{"compound": "NF₃ on GaN(0001) terminated by a 3:1 mix of NH₂ and NH₃ on the top Ga atoms", "system": "coverage 0.95 × 10¹⁴ cm⁻², molecular state", "method": "r²SCAN+rVV10", "remark": "the slab has an unscreened polarization field", "adsorption-induced deformation energy of the surface [eV]": 0.00, "adsorbate distortion energy [eV]": 0.00, "interaction energy (E_int) of the distorted fragments, adsorbate and surface [eV]": -0.20, "nonlocal correlation contribution to the adsorption energy (dispersion) [eV]": -0.13, "change in vibrational zero-point energy (ZPE) due to adsorption [eV]": 0.01, "highest adsorbate harmonic frequency [cm-1]": 1038}